Calculated properties

Compound  Symmetry  System  Method  Remark  Result  experiment
K7NaPb2Ge6  Pa-3  temperature: 300  Boltzmann equation in PET-MAD, on a structure that the potential relaxed and DFT didn't  -  mean lattice thermal conductivity at 300 K by the Boltzmann equation in a learned potential 0.19 W/(m K); lattice thermal conductivity in its best direction at 300 K by the Boltzmann equation in a learned potential 0.19 W/(m K); lattice thermal conductivity in its worst direction at 300 K by the Boltzmann equation in a learned potential 0.19 W/(m K); ratio of the best direction's lattice thermal conductivity to the worst's at 300 K by the Boltzmann equation in a learned potential 1.00; mean lattice thermal conductivity with one isotope of each element at 300 K by the Boltzmann equation in a learned potential 0.19 W/(m K); mean width of the phonons, as a share of their frequency, at 300 K by the Boltzmann equation in a learned potential 7.21 %  -
CaMg5Pb3  Imm2, orthorhombic  temperature: 300  Boltzmann equation in PET-MAD, on a structure that the potential relaxed and DFT didn't  -  mean lattice thermal conductivity at 300 K by the Boltzmann equation in a learned potential 2.48 W/(m K); lattice thermal conductivity in its best direction at 300 K by the Boltzmann equation in a learned potential 3.03 W/(m K); lattice thermal conductivity in its worst direction at 300 K by the Boltzmann equation in a learned potential 2.01 W/(m K); ratio of the best direction's lattice thermal conductivity to the worst's at 300 K by the Boltzmann equation in a learned potential 1.51; mean lattice thermal conductivity with one isotope of each element at 300 K by the Boltzmann equation in a learned potential 2.51 W/(m K); mean width of the phonons, as a share of their frequency, at 300 K by the Boltzmann equation in a learned potential 1.97 %  -
Ge2ON2  Amm2, orthorhombic  temperature: 300  Boltzmann equation in PET-MAD, on a structure that the potential relaxed and DFT didn't  -  mean lattice thermal conductivity at 300 K by the Boltzmann equation in a learned potential 24.46 W/(m K); lattice thermal conductivity in its best direction at 300 K by the Boltzmann equation in a learned potential 41.93 W/(m K); lattice thermal conductivity in its worst direction at 300 K by the Boltzmann equation in a learned potential 15.00 W/(m K); ratio of the best direction's lattice thermal conductivity to the worst's at 300 K by the Boltzmann equation in a learned potential 2.80; mean lattice thermal conductivity with one isotope of each element at 300 K by the Boltzmann equation in a learned potential 26.02 W/(m K); mean width of the phonons, as a share of their frequency, at 300 K by the Boltzmann equation in a learned potential 0.74 %  -
RuBeSi  I4mm  temperature: 300, grain: 20  Boltzmann equation in PET-MAD, on a structure that the potential relaxed and DFT didn't  without scattering by electrons  mean lattice thermal conductivity at 300 K by the Boltzmann equation in a learned potential 17.15 W/(m K); lattice thermal conductivity in its best direction at 300 K by the Boltzmann equation in a learned potential 19.69 W/(m K); lattice thermal conductivity in its worst direction at 300 K by the Boltzmann equation in a learned potential 15.89 W/(m K); ratio of the best direction's lattice thermal conductivity to the worst's at 300 K by the Boltzmann equation in a learned potential 1.24; mean lattice thermal conductivity with one isotope of each element at 300 K by the Boltzmann equation in a learned potential 18.61 W/(m K); lattice thermal conductivity along a at 300 K by the Boltzmann equation in a learned potential 15.89 W/(m K)  -
LiYF4  I4/mcm  temperature: 300  Boltzmann equation in PET-MAD, on a structure that the potential relaxed and DFT didn't  -  mean lattice thermal conductivity at 300 K by the Boltzmann equation in a learned potential 3.56 W/(m K); lattice thermal conductivity in its best direction at 300 K by the Boltzmann equation in a learned potential 4.12 W/(m K); lattice thermal conductivity in its worst direction at 300 K by the Boltzmann equation in a learned potential 2.45 W/(m K); ratio of the best direction's lattice thermal conductivity to the worst's at 300 K by the Boltzmann equation in a learned potential 1.69; mean lattice thermal conductivity with one isotope of each element at 300 K by the Boltzmann equation in a learned potential 3.57 W/(m K); mean width of the phonons, as a share of their frequency, at 300 K by the Boltzmann equation in a learned potential 7.10 %  LiYF4 (I41/a): thermal conductivity = 6 W/(m K) (laser rod material)
Cd2Pt3O8  R-3m  temperature: 300  Boltzmann equation in PET-MAD, on a structure that the potential relaxed and DFT didn't  -  mean lattice thermal conductivity at 300 K by the Boltzmann equation in a learned potential 16.03 W/(m K); lattice thermal conductivity in its best direction at 300 K by the Boltzmann equation in a learned potential 19.60 W/(m K); lattice thermal conductivity in its worst direction at 300 K by the Boltzmann equation in a learned potential 8.89 W/(m K); ratio of the best direction's lattice thermal conductivity to the worst's at 300 K by the Boltzmann equation in a learned potential 2.21; mean lattice thermal conductivity with one isotope of each element at 300 K by the Boltzmann equation in a learned potential 16.24 W/(m K); mean width of the phonons, as a share of their frequency, at 300 K by the Boltzmann equation in a learned potential 0.99 %  -
ordered Cs0.5Rb0.5IrTaO6  Imm2, orthorhombic  temperature: 300  Boltzmann equation in PET-OMat, on a structure that the potential relaxed and DFT didn't  without scattering by spins  mean lattice thermal conductivity at 300 K by the Boltzmann equation in a learned potential 1.17 W/(m K); lattice thermal conductivity in its best direction at 300 K by the Boltzmann equation in a learned potential 1.30 W/(m K); lattice thermal conductivity in its worst direction at 300 K by the Boltzmann equation in a learned potential 1.07 W/(m K); ratio of the best direction's lattice thermal conductivity to the worst's at 300 K by the Boltzmann equation in a learned potential 1.22; mean lattice thermal conductivity with one isotope of each element at 300 K by the Boltzmann equation in a learned potential 1.17 W/(m K); lattice thermal conductivity along a at 300 K by the Boltzmann equation in a learned potential 1.30 W/(m K)  -
ZnBe4Te5  I-4m2, tetragonal  temperature: 300  Boltzmann equation in PET-MAD, on a structure that the potential relaxed and DFT didn't  -  mean lattice thermal conductivity at 300 K by the Boltzmann equation in a learned potential 27.15 W/(m K); lattice thermal conductivity in its best direction at 300 K by the Boltzmann equation in a learned potential 31.93 W/(m K); lattice thermal conductivity in its worst direction at 300 K by the Boltzmann equation in a learned potential 17.59 W/(m K); ratio of the best direction's lattice thermal conductivity to the worst's at 300 K by the Boltzmann equation in a learned potential 1.82; mean lattice thermal conductivity with one isotope of each element at 300 K by the Boltzmann equation in a learned potential 32.35 W/(m K); mean width of the phonons, as a share of their frequency, at 300 K by the Boltzmann equation in a learned potential 0.50 %  -
DyCuS2  Pnma, orthorhombic  temperature: 300  Boltzmann equation in PET-OMat, on a structure that the potential relaxed and DFT didn't  -  mean lattice thermal conductivity at 300 K by the Boltzmann equation in a learned potential 1.35 W/(m K); lattice thermal conductivity in its best direction at 300 K by the Boltzmann equation in a learned potential 1.71 W/(m K); lattice thermal conductivity in its worst direction at 300 K by the Boltzmann equation in a learned potential 1.09 W/(m K); ratio of the best direction's lattice thermal conductivity to the worst's at 300 K by the Boltzmann equation in a learned potential 1.57; mean lattice thermal conductivity with one isotope of each element at 300 K by the Boltzmann equation in a learned potential 1.36 W/(m K); mean width of the phonons, as a share of their frequency, at 300 K by the Boltzmann equation in a learned potential 7.00 %  -
KBaP  Pnma, orthorhombic  temperature: 300  Boltzmann equation in PET-MAD, on a structure that the potential relaxed and DFT didn't  -  mean lattice thermal conductivity at 300 K by the Boltzmann equation in a learned potential 0.78 W/(m K); lattice thermal conductivity in its best direction at 300 K by the Boltzmann equation in a learned potential 0.93 W/(m K); lattice thermal conductivity in its worst direction at 300 K by the Boltzmann equation in a learned potential 0.67 W/(m K); ratio of the best direction's lattice thermal conductivity to the worst's at 300 K by the Boltzmann equation in a learned potential 1.37; mean lattice thermal conductivity with one isotope of each element at 300 K by the Boltzmann equation in a learned potential 0.78 W/(m K); mean width of the phonons, as a share of their frequency, at 300 K by the Boltzmann equation in a learned potential 5.02 %  -
Ba2TiSn2O8  C2/m, monoclinic  temperature: 300  Boltzmann equation in PET-MAD, on a structure that the potential relaxed and DFT didn't  -  mean lattice thermal conductivity at 300 K by the Boltzmann equation in a learned potential 4.49 W/(m K); lattice thermal conductivity in its best direction at 300 K by the Boltzmann equation in a learned potential 5.37 W/(m K); lattice thermal conductivity in its worst direction at 300 K by the Boltzmann equation in a learned potential 3.36 W/(m K); ratio of the best direction's lattice thermal conductivity to the worst's at 300 K by the Boltzmann equation in a learned potential 1.60; mean lattice thermal conductivity with one isotope of each element at 300 K by the Boltzmann equation in a learned potential 4.51 W/(m K); mean width of the phonons, as a share of their frequency, at 300 K by the Boltzmann equation in a learned potential 3.16 %  -
Li3Hf2Zr2Ni4In3Pb  R3m  temperature: 300  Boltzmann equation in PET-OMat, on a structure that the potential relaxed and DFT didn't  -  mean lattice thermal conductivity at 300 K by the Boltzmann equation in a learned potential 4.85 W/(m K); lattice thermal conductivity in its best direction at 300 K by the Boltzmann equation in a learned potential 5.19 W/(m K); lattice thermal conductivity in its worst direction at 300 K by the Boltzmann equation in a learned potential 4.17 W/(m K); ratio of the best direction's lattice thermal conductivity to the worst's at 300 K by the Boltzmann equation in a learned potential 1.24; mean lattice thermal conductivity with one isotope of each element at 300 K by the Boltzmann equation in a learned potential 4.96 W/(m K); mean width of the phonons, as a share of their frequency, at 300 K by the Boltzmann equation in a learned potential 0.72 %  -